one Ne atom on free-standing graphene with a trivacancy, at the transition state for passing through; r2SCAN+rVV10; distortion energy of the sheet: 0.76 eV
isolated Cr atom on suspended defect-free single-layer 2H-MoS₂, strained 4% biaxially in tension, at the transition state for passing through; r2SCAN+rVV10; E_def of the sheet: 4.73 eV
one Re atom on unsupported monolayer hexagonal BN containing a Stone-Wales defect, at the transition state for passing through; r2SCAN+rVV10; E_def of the sheet: 9.64 eV
single Li atom on a free-standing 1H-MoS₂ sheet one layer thick, with one S vacancy on its upper face, stretched 6% biaxially, at the transition state for passing through; r2SCAN+rVV10; E_def of the sheet: 1.48 eV
Nb/1T-TiS₂ monolayer with one upper-face S monovacancy (one Nb atom, no substrate), at the transition state for passing through; r2SCAN+rVV10; E_def of the sheet: 4.33 eV